Computed values

the reaction N2H4* → NH2NH* + H* on Rh(111) precovered with 1.3 acac per nm², 1.57 nm² cell, acac: acetylacetonate by harmonic transition-state theory on RPBE//rev-vdW-DF2 => log10(k_f/s⁻¹) at 200 °C 4.7, log10(k_f/s⁻¹) at 300 °C 6.1, log10(k_f/s⁻¹) at 400 °C 7.2, 300 °C reverse rate constant per site at unit coverages, log10(k/s⁻¹) 3.8
reaction H2* → 2 H* on Si-terminated CoSi2(111) precovered with 13.5 Si per nm², simulation cell of 1.12 nm² in the surface plane by harmonic transition-state theory on rev-vdW-DF2 (remark: this method missed its lab check on clean surfaces' barriers; the saddle has no imaginary mode on a rigid slab) => log10(k_f/s⁻¹) at 200 °C 3.7, log10(k_f/s⁻¹) at 300 °C 4.8, log10(k_f/s⁻¹) at 400 °C 5.5, 300 °C reverse rate constant per site at unit coverages, log10(k/s⁻¹) 1.6, reactive sticking coefficient at 300 °C (log10) -7.0